DFT results

Formula, Symmetry, System, Method, Remark, Result
Hf2Zr2TiS10, Cm, "Hf_Zr^× (site 2 of 2), 30-atom supercell", HSE06+D3(BJ), -, calculated widest gap near the Fermi level 1.404 eV; calculated gap between filled and empty levels 1.404 eV
Ni5GaSe2, I4/mmm, -, rVV10, -, formation energy -0.30 eV per atom
Bi4Sb2Se4Te5, Cm, -, DFT (LDA), -, formation energy -0.21 eV per atom
TaVFe2P2, Pmn21, -, DFT (r2SCAN), -, volume 11.9 Å³ per atom
Pb3CdS4, Imm2, "(100) surface plane, 8.1 Å thin film", PET-MAD-S 1.6 (machine-learned potential), -, surface energy 0.25 J/m²
SbTeSe, C2/m, "(100) surface plane, 18.8 Å thin film", hybrid DFT (HSE06), -, calculated band gap 0.00 eV
MgAc2O4, I4/mmm, "P_O (next to 2 Mg), 1 out of 20", TASK, doubtful, calculated widest gap near the Fermi level 1.628 eV
Ir2NiCu2Al3, Cmm2, "Pt substituting for Ni, 1 in 4", r2SCAN+rVV10, doubtful: it includes the strain energy of another functional's geometry, substitution energy -0.34 eV
BaMg11Zn, P-1, "V_Mg^× (next to 2 Ba, 9 Mg and 1 Zn), supercell size: 26 atoms, reference: pure elements", vdW-DF-cx, doubtful: it includes the strain energy of another functional's geometry, formation energy 1.07 eV
NiSnSb, R-3m, -, hybrid DFT (HSE06), -, density of states within about 0.2 eV of the Fermi level 0.405 states/eV per atom
Y5Sc4Rh4, I4/m, "(101) surface plane, 11.8 Å thin film", r2SCAN+rVV10+SOC, doubtful: it includes the strain energy of another functional's geometry, surface energy 1.32 J/m²
W3Al, Pm-3n, "Zn_Al, 1 out of 8", BEEF-vdW, -, density of states within about 0.4 eV of the Fermi level 0.377 states/eV per atom
HfPd3Al2, P-3m1, "(10-10) surface plane, 11.5 Å thin film", N12, -, work function 3.46 eV
La2Te5, Cmcm, "La_i^×, 28-atom supercell", r2SCAN+D3(BJ), -, largest shift of a host atom 1.208 Å
Al3Ga2N3As2, C2, -, DFT (r2SCAN), doubtful, mean electron effective mass 0.16 electron masses
CoPt4Pd, P4/mmm, "(110) surface, 7.7 Å film", DFT (PBEsol), -, net magnetic moment 0.52 μB per atom
Li2BaSiSSe3, Cm, "Cl_S, 1 out of 8", GW (G0W0 from r2SCAN), -, calculated widest gap near the Fermi level 2.003 eV; calculated gap between filled and empty levels 2.003 eV
CmPd3, Pm-3m, "(111) surface plane, 7.1 Å thin film", DFT (PBEsol), not the ground state, density of states within about 0.2 eV of the Fermi level 0.409 states/eV per atom; spin polarisation near the Fermi level 7.93 %; largest spin moment on one atom 6.646 μB
AgZnGa, I4mm, "In_Zn, 1 out of 9", DFT (r2SCAN), -, lattice constant a 3.544 Å; lattice constant c 8.034 Å; mean distance from the doped site to its 10 nearest neighbours 2.880 Å; change in volume per atom 2.820 %
Mg4NbRh5, P4/mmm, "(110) surface, 8.8 Å film", DFT (LDA), doubtful: it includes the strain energy of another functional's geometry, surface energy 2.02 J/m²
CoPt2Pd, R-3m, "(11-20) surface, 8.1 Å film", DFT (r2SCAN), -, calculated band gap 0.00 eV
Mg3Ru2PtSn3, P-62m, "(10-10) surface plane, 19.4 Å thin film", SevenNet-0 (machine-learned potential), -, surface energy 0.88 J/m²
Cu6InSi, Pmm2, -, HISS, -, density of states within about 0.4 eV of the Fermi level 0.216 states/eV per atom
Ti2RuFe2IrZnGa, I212121, -, DFT (LDA), -, density of states within about 0.4 eV of the Fermi level 0.877 states/eV per atom; spin polarisation near the Fermi level -49.92 %; largest spin moment on one atom 1.046 μB